{"compound": "the gas-phase reaction MeCpH → MeCp + H", "system": "MeCpH: 1-methylcyclopentadiene", "method": "ωB97M-V//PBE0-D3(BJ)", "reaction enthalpy at 298 K [kJ mol⁻¹]": 334.4}
{"compound": "antipolar orthorhombic (Pbca) ZrO2 doped with 6.25 cat.% Ti", "system": "in-plane cell vectors of the polar phase's (001) plane scaled by -3% biaxial strain, own orientation of lowest energy, one special quasi-random Zr30Ti2O64 cell", "method": "r2SCAN+rVV10", "average AIM (Bader) charge of Ti [e]": 2.35, "average AIM (Bader) charge of Zr [e]": 2.69, "average AIM (Bader) charge of O [e]": -1.33}
{"compound": "hexagonal BaCu", "space_group": "P63/mmc", "system": "crystal structure from r2SCAN", "method": "LAK", "remark": "without dispersion, so weakly bound layers or chains may lie too far apart", "(ρ₀λ)_a, constant mean free path [×10⁻¹⁶ Ω m²]": 31.2, "product of bulk resistivity and electron mean free path for current along c, with constant mean free path [×10⁻¹⁶ Ω m²]": 34.1, "resistivity scaling figure of merit ρλ (constant-λ approximation, from orientation-averaged σ) [×10⁻¹⁶ Ω m²]": 32.1}
{"compound": "fluorinated wurtzite ZnO(10-10) with 11.9 F/nm²", "system": "reaction Zn* + F* + CF3COOH(g) → Zn(CF3COO)* + HF(g) at a top Zn atom (originally bonded to 4 F and 1 O), periodic surface cell, 1.34 nm² in area", "method": "HSE06-D3(BJ)//r2SCAN+rVV10", "remark": "not checked against measurements; the surface is metastable, as it has a lower form", "ligand uptake energy (negative = exothermic) [eV]": -0.25}
{"compound": "La,F-codoped monoclinic ZrO2 (P21/c) with La on 12.5% of cation sites and F on 6.25% of anion sites", "system": "0 GPa, Zr28La4O60F4 quasirandom supercell, single configuration", "method": "r2SCAN+rVV10", "mean BEC of La [e]": 4.35, "mean BEC of Zr [e]": 5.23, "mean BEC of O [e]": -2.63, "mean BEC of F [e]": -1.56}
{"compound": "one adsorbed Mo atom at a step along the close-packed direction of Mo(110) with an alternating Mo–Si edge", "method": "transition-state theory on r2SCAN+rVV10", "remark": "this method missed its lab check on barriers; the adatom is metastable, as it's lower once it enters or rearranges the surface; the slab's magnetism may be an artefact; the added element's arrangement is assumed", "terrace site-to-site jump frequency per path at 25 °C [s⁻¹]": 58, "terrace site-to-site jump frequency per path at 100 °C [s⁻¹]": 7600, "terrace site-to-site jump frequency per path at 250 °C [s⁻¹]": 2e+06, "terrace site-to-site jump frequency per path at 400 °C [s⁻¹]": 4.3e+07}
{"compound": "bare (100) face of TiN", "system": "reaction [CO2]H* + RuO4 → [CO2]ORuO2(OH)* at a full inhibitor layer of HCOOH (bound by HCOOH → CHO2* + ½ H2; 5.6 per nm²), 1.78 nm² of surface per supercell", "method": "optB88-vdW//r2SCAN+rVV10", "remark": "not checked against measurements; its electronic state is in doubt", "transition-state energy referenced to the reactants at infinite separation [eV]": -0.23, "reaction energy with the products still adsorbed, referenced to the separated reactants [eV]": -2.06}
{"compound": "the 180° domain wall on (11-20) in R3c LiTaO3", "system": "the Y wall", "method": "DFT-r2SCAN", "remark": "not checked against measurements", "domain wall formation energy per unit area [mJ/m²]": 82.6, "domain-wall motion barrier per unit wall area [mJ/m²]": 23.7, "difference in polarization between the domains on either side of the wall [μC cm⁻²]": 121.7}
{"compound": "initially unmodified, bare monoclinic ZrO2(-111) in which 6.8 O per square nanometre have each given way to 2 Br", "system": "periodic surface cell, 1.33 nm² in area", "method": "r2SCAN+rVV10", "remark": "a rebuilt layer, which a real surface needn't reach; from a provisional projection", "ICOHP before modification, averaged over the intact back bonds between O and lifted surface Zr bound to 4 added Br [eV]": -4.88, "average ICOHP of the intact Zr–O back bonds after modification for a lifted surface Zr atom bonded to 4 added Br [eV]": -5.70}
{"compound": "monoclinic GaInO4Zn", "space_group": "P2/m", "system": "F at an interstitial site (F_i), Ga and Zn ordered in rows, charge 0, spin 1/2, about Cs symmetry, nucleus: Ga with 5 O at 1.90 to 2.00 Å, 2.0 Å from the atom with the most spin", "method": "r2SCAN on HSE06 geometries", "⁶⁹Ga nuclear quadrupole coupling eQV_zz/h [MHz]": 10.4, "N↑ − N↓ in the atom's Voronoi cell [electrons]": -0.010}
{"compound": "HfO2(-111) (monoclinic, hydroxylated, 2.3 terminal OH nm⁻² + 2.3 bridging OH nm⁻²)", "system": "C atom (bonded to 3 H and C) of intact adsorbed BuSH, at a coverage of 0.76/nm²", "method": "r2SCAN ΔSCF on r2SCAN+rVV10 geometries", "remark": "its lab check passed, but had no case like this", "BE(C 1s) relative to E_vac of the surface prior to adsorption (single-line experimental calibration) [eV]": 289.61}
{"compound": "isolated strontium atom on a free-standing hexagonal BN monolayer with a divacancy", "system": "adsorption geometry, 70-atom sheet under periodic boundary conditions", "method": "HSE06+rVV10 on r2SCAN+rVV10 geometries", "HOMO level, with the atom-side vacuum level as zero [eV]": -4.78, "E_LUMO vs. vacuum level on the side with the atom [eV]": -1.59}